Calculated properties

Formula, Theory, Remark, Insulator mass density ρ [g cm⁻³], Optical dielectric constant of the insulator
GaN channel with an amorphous BeO dielectric, r²SCAN, a learned potential made the glass, 2.38, 2.65
GaN channel with an amorphous Ge₀.₁Si₀.₉O₂ dielectric, r²SCAN, a learned potential made the glass, 2.43, 2.20
GaN channel with an amorphous Al₀.₇Nb₀.₃O₁.₈ dielectric, r²SCAN, a learned potential made the glass, 3.35, 3.15
amorphous Al0.5Si0.5O0.7N0.7 on 4H-SiC, r²SCAN, a learned potential made the glass, 2.60, 3.02